Calculated properties

GGA-PBEsol run on monoclinic ordered Sr0.75Ca0.25AuAs (space group C2/m) finished: bulk modulus B = 65 GPa
PET-OMat-S (machine-learned potential) run on tetragonal MgTaRh2 (space group P4/mmm) finished: bulk modulus B = 126 GPa